According to DFT (LDA), manganese on the Ni sublattice at the Σ3 (112)[1-10] symmetric tilt grain boundary in NiAl with the CsCl structure (solute coverage 4.98 atoms/nm²) has a manganese solute magnetic moment of 1.89 Bohr magnetons. According to DFT-r2SCAN, an O atom (bonded to 2 Ga and 1 Zn at 1.93 to 2.02 Å) in amorphous multicomponent oxide with In, Ga and Zn cations in a mole ratio of 4:1:1 (sample 1, generated by quenching, no defect introduced) (remark: such values missed their lab check; a learned potential made the glass) has a ¹⁷O quadrupolar coupling constant C_Q of 3.66 MHz and an asymmetry ηQ of the quadrupole coupling tensor of 0.81. According to DFT-r2SCAN, an O atom (bonded to 2 In, 1 Ga and 1 Zn; 2.97 Å from the defect) at an O vacancy (charge +2; the missing O was bonded to 1 In and 3 Zn; nearest metals Zn at 2.0 Å, Zn at 2.3 Å, In at 2.4 Å, Zn at 2.6 Å and Zn at 3.3 Å) in amorphous In-Ga-Zn oxide (In:Ga:Zn = 1:1:4) (remark: not checked against measurements; a learned potential made the glass; without the cell's charged background, about 0.2 eV higher per unit of positive charge; with the core hole its sign may differ) has an initial-state ΔBE(O 1s) vs. the O mean in the defect-free film of 0.34 eV and an O 1s binding energy shift without final-state effects, relative to the same atom in the absence of the defect of 0.12 eV. At the ωB97X-D3(BJ) level, gaseous GaMe2(CH2Ph) (name: (benzyl)dimethylgallium) shows a q_Hirshfeld(Ga) of 0.50 e, a Hirshfeld charge per methyl ligand of -0.17 e and a Hirshfeld charge on the benzyl ligand of -0.17 e. According to CCSD(T)//ωB97X-D3(BJ), the gas-phase dissociative ionization e⁻ + CH2C≡CH → C2H + CH2⁺ + 2 e⁻ (parent molecule: propargyl radical) (remark: not checked against measurements) has a 0 K thermochemical threshold energy of 16.53 eV. At the PBE0-D3(BJ)/SMD//B3LYP-D4 with 12 explicit outer waters level, the aqueous-phase ligand exchange between [Zr(OH)4(H2O)2] and C3H6O3 yielding [Zr(C3H4O3)(OH)2(H2O)3] + H2O (ligand, in any protonation state: L-lactate) (remark: not checked against measurements, and ωB97M-V/SMD's mean absolute error on binding constants is 1.8 log units) shows a decadic logarithm of Keq at 25 °C of 8.8. At the r²SCAN+rVV10 level, the ligand transfer F* + B(CH3)3 → CH3* + BF(CH3)2, which hands CH3 to a top Zn atom (originally bonded to 4 F and 1 O) on fluorinated hexagonal wurtzite (P6_3mc) ZnO(10-10) with 11.9 F/nm² (surface unit cell of 1.34 nm²) (remark: not checked against measurements; the surface is metastable, as it has a lower form) shows an adsorption energy before reaction (negative if bound) of -0.51 eV, an overall reaction energy, separated reactants to separated products of -0.02 eV, a ΔE from separated reactants to adsorbed products, prior to desorption of -0.64 eV, a ΔE_des of the gaseous product of 0.62 eV and a net reaction energy including product desorption, relative to the separated reactants, for the lowest-energy surface form found of -0.19 eV. According to DFT-PBEsol, polar orthorhombic (Pca21) ZrO2 with Al on 6.25% of the cation sites, Ga on 6.25% of the cation sites and compensating vacancies on 3.12% of the O sites (stress-free, one quasi-random Zr28Al2Ga2O62 cell, single domain, axis 1 the long one and 3 along the polarization as counted from fluorite) (remark: not checked against measurements; the polar phase is strongly distorted) has a stiffness matrix element C11 of 284 GPa, a stiffness matrix element C22 of 350 GPa, a stiffness matrix element C33 of 349 GPa, a stiffness matrix element C23 of 125 GPa, a stiffness matrix element C13 of 92 GPa and a stiffness matrix element C12 of 118 GPa. At the ωB97M-V//r²SCAN+rVV10 level, BuSH adsorbed on amorphous SiO2 with 4.1 Si-CH3 per nm² (coverage 0.69 per nm², intact) (remark: not checked against measurements; one small patch, and a learned potential made the glass) shows a ΔE_ads (negative means binding) of -0.66 eV. According to r²SCAN+rVV10, monoclinic (P21/c) Hf0.5Zr0.5O2 with Al on 12.5% of the cation sites and compensating vacancies on 3.12% of the O sites (clamped to the polar phase's (001) plane at +2% biaxial strain, in its own lowest orientation, one quasi-random Hf14Zr14Al4O62 cell) has a mass density of 7.441 g/cc and an effective polar phonon frequency of 346 1/cm. At the DFT-PBEsol level, the nitrogen-niobium pair (N_Se–Nb_W) in 2H-WSe2 (2H polytype, at the measured lattice, charge 0, Cs symmetry, local vibrational mode: the 2nd highest of 3, mainly a stretch of Nb-N) shows a harmonic wavenumber of 578 1/cm. At the HSE06 (partly with r²SCAN force constants) + T-matrix and Boltzmann transport level, Pt on Si's site in diamond cubic Si in Fd-3m (charge +1, 1 unpaired electron, no free-carrier scattering, 1e20 defects/cm³) (remark: the same calculation in r2SCAN missed its lab check on dopants that give free carriers; leaves out scattering by the defect's spin or reorientation; rough, as its electronic state depends on the k-points) shows a phonon thermal conductivity at 300 K with mean free paths limited to 20 nm by boundary scattering of 12.0 W/m-K, a phonon thermal conductivity at 300 K with mean free paths limited to 100 nm by boundary scattering of 20.2 W/m-K and a phonon thermal conductivity at 300 K with mean free paths limited to 1000 nm by boundary scattering of 26.0 W/m-K. At the CCSD(T)//ωB97X-D3(BJ) level, the gas-phase ion-pair formation e⁻ + AsCl2(SMe) → AsCl2⁺ + SMe⁻ + e⁻ (remark: not checked against measurements) shows a 0 K thermochemical threshold energy of 9.30 eV. At the r²SCAN on r²SCAN+rVV10 geometries level, a C atom (in C11H13Hf; bonded to 3 H and Hf, and to 3 Ru of the surface) of reacted HfCp2Me2 (split into C11H13Hf (on Ru) and CH3 (on Ru)) on uncovered (0001) face of ruthenium (adsorbate coverage of 0.99 per nm²) (remark: other products may be lower) shows a ground-state Bader charge of C of -0.41 e, a Bader charge on core-ionised C, counting the hole's positive charge of -1.13 e and a Bader electron gain ΔN of the adsorbate in response to core ionization (overestimates the transferred charge) of 0.83. At the a collision-limit estimate on r²SCAN-D4//PBE0-D3(BJ) level, the gas-phase reaction TaCl2(NMe2)3 → TaCl(NMe2)3 + Cl (remark: not checked against measurements) shows an upper bound on log10(k∞/s⁻¹) at 200 °C of -28.4, an upper bound on log10(k∞/s⁻¹) at 300 °C of -20.5 and an upper bound on log10(k∞/s⁻¹) at 400 °C of -14.9. According to r²SCAN-D4//ωB97X-D3(BJ), the reaction AlF2I(g) + e⁻ → AlF2(g) + I⁻(g) (remark: not checked against measurements) has a 0 K thermochemical threshold energy of 0.40 eV.